Simulation summary

Ca₂HgF₆ (Immm, orthorhombic) (-1.2% (001) biaxial strain) was studied in DFT-PBEsol (remark: without LO-TO splitting), where its maximum zone-center phonon frequency (no LO-TO splitting) equals 375 cm-1. Within HSE06+D3(BJ), NbWS₃Se (P3m1, trigonal) (remark: without LO-TO splitting) is found to have a maximum zone-center phonon frequency (no LO-TO splitting) of 445 cm-1. Within PET-MAD-S 1.6 (machine-learned potential), La₂Zn₃Ge (Pmm2, orthorhombic) (remark: without LO-TO splitting) is found to have a maximum zone-center phonon frequency (no LO-TO splitting) of 186 cm-1. BeO (P63/m) was studied in DFT (r2SCAN) (remark: without LO-TO splitting), where its maximum zone-center phonon frequency (no LO-TO splitting) equals 1058 cm-1. In the lab, BeO (bromellite, P63mc) shows a highest zone-centre phonon of 1097 cm⁻¹ (Raman). Within DFT-PBEsol, La2Ru2GeSi (P4mm) (remark: without LO-TO splitting) is found to have a maximum zone-center phonon frequency (no LO-TO splitting) of 348 cm-1. Within DFT-PBEsol, Zr₃FeO (Pm-3m, cubic) (at the lattice parameters of Zr₃TiO) (remark: without LO-TO splitting) is found to have a maximum zone-center phonon frequency (no LO-TO splitting) of 518 cm-1. Within EAM (force field), Au₃Cu (I4/mmm, tetragonal) (+2.4% biaxial strain parallel to (100), zero out-of-plane strain) (remark: without LO-TO splitting) is found to have a maximum zone-center phonon frequency (no LO-TO splitting) of 145 cm-1. Os₄Al₃Si (P4/mmm, tetragonal) was studied in HISS (remark: without LO-TO splitting), where its maximum zone-center phonon frequency (no LO-TO splitting) equals 392 cm-1. CaAg2Ge2 (I4/mmm) (-1% uniaxial strain along [110]) was studied in PET-MAD-S 1.6 (machine-learned potential) (remark: without LO-TO splitting), where its maximum zone-center phonon frequency (no LO-TO splitting) equals 263 cm-1. CaPtSn (P4/nmm, tetragonal) was studied in SevenNet-l3i5 (machine-learned potential) (remark: without LO-TO splitting), where its maximum zone-center phonon frequency (no LO-TO splitting) equals 169 cm-1. TaVNi₆ (Cmmm, orthorhombic) (uniaxially strained by +3% along [100], zero transverse strain) was studied in DFT-PBEsol (remark: without LO-TO splitting), where its maximum zone-center phonon frequency (no LO-TO splitting) equals 275 cm-1. Within DFT-PBEsol, NbCu₅ (F-43m, cubic) (at 6 GPa) (remark: without LO-TO splitting) is found to have a maximum zone-center phonon frequency (no LO-TO splitting) of 422 cm-1.